DFT results

With PBEsol (partly with r²SCAN force constants) + T-matrix and Boltzmann transport, we obtain for Be incorporated on the In sublattice (Be_In) in zincblende InAs (F-43m) ([defect] = 1×10²⁰ cm⁻³, q = -1, ignoring scattering from mobile carriers) (remark: the same calculation in r2SCAN missed its lab check on dopants that give free carriers; the defect's scattering is probably a little low; the host's gap nearly or wholly closes in this functional) an average inverse relaxation time for phonon-defect scattering at 0.5 THz of 0.11 ns⁻¹, an average inverse relaxation time for phonon-defect scattering at 1 THz of 3.2 ns⁻¹, an average inverse relaxation time for phonon-defect scattering at 1.5 THz of 41 ns⁻¹ and an average inverse relaxation time for phonon-defect scattering at 2 THz of 57 ns⁻¹.

With r²SCAN + T-matrix and Boltzmann transport, we obtain for F incorporated on the C sublattice (F_C) in 4H-SiC (4H, C(h) site, q = -1, F off-site after relaxation, no phonon-carrier scattering, n_def = 1e20 cm⁻³) (remark: this method missed its lab check on dopants that give free carriers; the defect's scattering is probably a little low) an average inverse relaxation time for phonon-defect scattering at 2 THz of 0.66 ns⁻¹, an average inverse relaxation time for phonon-defect scattering at 3 THz of 4.6 ns⁻¹, an average inverse relaxation time for phonon-defect scattering at 4 THz of 36 ns⁻¹, an average inverse relaxation time for phonon-defect scattering at 6 THz of 170 ns⁻¹, an average inverse relaxation time for phonon-defect scattering at 8 THz of 170 ns⁻¹ and an average inverse relaxation time for phonon-defect scattering at 12 THz of 130 ns⁻¹.

With PBEsol (partly with r²SCAN force constants) + T-matrix and Boltzmann transport, we obtain for C incorporated on the O sublattice (C_O) in monoclinic Ga2O3 (threefold-coordinated O site with two tetrahedral Ga neighbors, neutral charge state, C relaxed off-center, defect concentration 1×10²⁰ cm⁻³) (remark: the same calculation in r2SCAN missed its lab check; the longest shear waves are probably too slow) an average inverse relaxation time for phonon-defect scattering at 1 THz of 0.26 ns⁻¹.

With PBEsol (partly with r²SCAN force constants) + T-matrix and Boltzmann transport, we obtain for P incorporated on the Ga sublattice (P_Ga) in wurtzite GaN ([defect] = 1×10²⁰ cm⁻³, q = +2, ignoring scattering from mobile carriers) (remark: the same calculation in r2SCAN missed its lab check on dopants that give free carriers; the defect's scattering is probably a little low) an average inverse relaxation time for phonon-defect scattering at 1 THz of 0.026 ns⁻¹, an average inverse relaxation time for phonon-defect scattering at 1.5 THz of 0.14 ns⁻¹, an average inverse relaxation time for phonon-defect scattering at 2 THz of 0.49 ns⁻¹, an average inverse relaxation time for phonon-defect scattering at 3 THz of 3.2 ns⁻¹, an average inverse relaxation time for phonon-defect scattering at 4 THz of 18 ns⁻¹ and an average inverse relaxation time for phonon-defect scattering at 6 THz of 76 ns⁻¹.

With r²SCAN + T-matrix and Boltzmann transport, we obtain for interstitial Fe in wurtzite AlN (P63mc) (charge +1, 3 unpaired electrons, no free-carrier scattering, 1e20 defects/cm³) (remark: this method missed its lab check on dopants that give free carriers; the defect's scattering is probably a little low; leaves out scattering by the defect's spin or reorientation) an average inverse relaxation time for phonon-defect scattering at 2 THz of 0.85 ns⁻¹, an average inverse relaxation time for phonon-defect scattering at 3 THz of 6.1 ns⁻¹, an average inverse relaxation time for phonon-defect scattering at 4 THz of 38 ns⁻¹, an average inverse relaxation time for phonon-defect scattering at 6 THz of 200 ns⁻¹, an average inverse relaxation time for phonon-defect scattering at 8 THz of 120 ns⁻¹ and an average inverse relaxation time for phonon-defect scattering at 12 THz of 140 ns⁻¹.

With r²SCAN + T-matrix and Boltzmann transport, we obtain for a Li interstitial defect (Li_i) in zincblende GaAs ([defect] = 1×10²⁰ cm⁻³, q = +1, ignoring scattering from mobile carriers) (remark: this method missed its lab check on dopants that give free carriers; the defect's scattering is probably a little low) an average inverse relaxation time for phonon-defect scattering at 0.5 THz of 0.0023 ns⁻¹, an average inverse relaxation time for phonon-defect scattering at 1 THz of 0.057 ns⁻¹, an average inverse relaxation time for phonon-defect scattering at 1.5 THz of 0.56 ns⁻¹, an average inverse relaxation time for phonon-defect scattering at 2 THz of 7.0 ns⁻¹, an average inverse relaxation time for phonon-defect scattering at 3 THz of 29 ns⁻¹ and an average inverse relaxation time for phonon-defect scattering at 4 THz of 5.0 ns⁻¹.

Calculations on the oxygen monovacancy (V_O) in baddeleyite-type HfO2 (1E20/cm3 uncharged defects at 4-coordinated O sites) with HSE06 (partly with r²SCAN force constants) + T-matrix and Boltzmann transport (remark: the same calculation in r2SCAN missed its lab check; the host's anharmonic force constants fit less well than usual; a lower structure may have been missed; this charge state may not be the stable one) yield an average inverse relaxation time for phonon-defect scattering at 1.5 THz of 0.82 ns⁻¹, an average inverse relaxation time for phonon-defect scattering at 2 THz of 3.1 ns⁻¹, an average inverse relaxation time for phonon-defect scattering at 3 THz of 14 ns⁻¹, an average inverse relaxation time for phonon-defect scattering at 4 THz of 22 ns⁻¹, an average inverse relaxation time for phonon-defect scattering at 6 THz of 17 ns⁻¹ and an average inverse relaxation time for phonon-defect scattering at 8 THz of 18 ns⁻¹.

Calculations on a H interstitial defect (H_i) in cubic BN ([defect] = 1×10²⁰ cm⁻³, q = -1, ignoring scattering from mobile carriers) with r²SCAN + T-matrix and Boltzmann transport (remark: this method missed its lab check on dopants that give free carriers; the defect's scattering is probably a little low) yield an average inverse relaxation time for phonon-defect scattering at 3 THz of 0.18 ns⁻¹, an average inverse relaxation time for phonon-defect scattering at 4 THz of 0.61 ns⁻¹, an average inverse relaxation time for phonon-defect scattering at 6 THz of 4.3 ns⁻¹, an average inverse relaxation time for phonon-defect scattering at 8 THz of 26 ns⁻¹, an average inverse relaxation time for phonon-defect scattering at 12 THz of 210 ns⁻¹ and an average inverse relaxation time for phonon-defect scattering at 16 THz of 100 ns⁻¹.

Calculations on Nb incorporated on the Ge sublattice (Nb_Ge) in zincblende GeSi (ordered structure, charge state -1, 2 unpaired electrons, free-carrier scattering neglected, defect concentration 1 × 10²⁰ cm⁻³) with HSE06 (partly with r²SCAN force constants) + T-matrix and Boltzmann transport (remark: the same calculation in r2SCAN missed its lab check on dopants that give free carriers; leaves out scattering by the defect's spin or reorientation; from a small supercell, whose images affect the defect strongly; the real, disordered material conducts heat much less well) yield an average inverse relaxation time for phonon-defect scattering at 0.5 THz of 0.037 ns⁻¹, an average inverse relaxation time for phonon-defect scattering at 1 THz of 0.63 ns⁻¹, an average inverse relaxation time for phonon-defect scattering at 1.5 THz of 4.0 ns⁻¹, an average inverse relaxation time for phonon-defect scattering at 2 THz of 25 ns⁻¹, an average inverse relaxation time for phonon-defect scattering at 3 THz of 140 ns⁻¹ and an average inverse relaxation time for phonon-defect scattering at 4 THz of 75 ns⁻¹.

With r²SCAN + T-matrix and Boltzmann transport, we obtain for Pt incorporated on the Al sublattice (Pt_Al) in alpha-Al2O3 ([defect] = 1×10²⁰ cm⁻³, q = +1, ignoring scattering from mobile carriers) (remark: this method missed its lab check on dopants that give free carriers; the defect's scattering is probably a little low) an average inverse relaxation time for phonon-defect scattering at 2 THz of 4.0 ns⁻¹, an average inverse relaxation time for phonon-defect scattering at 3 THz of 34 ns⁻¹, an average inverse relaxation time for phonon-defect scattering at 4 THz of 230 ns⁻¹, an average inverse relaxation time for phonon-defect scattering at 6 THz of 210 ns⁻¹, an average inverse relaxation time for phonon-defect scattering at 8 THz of 120 ns⁻¹ and an average inverse relaxation time for phonon-defect scattering at 12 THz of 120 ns⁻¹.

With HSE06 (partly with r²SCAN force constants) + T-matrix and Boltzmann transport, we obtain for a substitutional O atom (O_Ge) in diamond-cubic Ge (Fd-3m) (neutral charge state, relaxed off-site O, defect density 1e20 cm^-3) (remark: the same calculation in r2SCAN missed its lab check; from a small supercell, whose images affect the defect strongly; rough, as an atom is too loosely held to be harmonic; rough, as it relaxed to another structure than r2SCAN's; that move may be an artifact of one k-point; rough, as its distortion may be an artifact of one k-point) an average inverse relaxation time for phonon-defect scattering at 0.5 THz of 4.0 ns⁻¹, an average inverse relaxation time for phonon-defect scattering at 1 THz of 180 ns⁻¹, an average inverse relaxation time for phonon-defect scattering at 1.5 THz of 54 ns⁻¹, an average inverse relaxation time for phonon-defect scattering at 2 THz of 75 ns⁻¹, an average inverse relaxation time for phonon-defect scattering at 3 THz of 85 ns⁻¹ and an average inverse relaxation time for phonon-defect scattering at 4 THz of 32 ns⁻¹.

Calculations on Co incorporated on the B sublattice (Co_B) in zincblende BP (F-43m) (q = +1, 1 unpaired spin, defect density 1e20 cm⁻³, without phonon-carrier scattering) with PBEsol (partly with r²SCAN force constants) + T-matrix and Boltzmann transport (remark: the same calculation in r2SCAN missed its lab check on dopants that give free carriers; leaves out scattering by the defect's spin or reorientation; rough, as its spin state depends on the k-points) yield an average inverse relaxation time for phonon-defect scattering at 1.5 THz of 2.8 ns⁻¹, an average inverse relaxation time for phonon-defect scattering at 2 THz of 16 ns⁻¹, an average inverse relaxation time for phonon-defect scattering at 3 THz of 780 ns⁻¹, an average inverse relaxation time for phonon-defect scattering at 4 THz of 120 ns⁻¹, an average inverse relaxation time for phonon-defect scattering at 6 THz of 180 ns⁻¹ and an average inverse relaxation time for phonon-defect scattering at 8 THz of 130 ns⁻¹.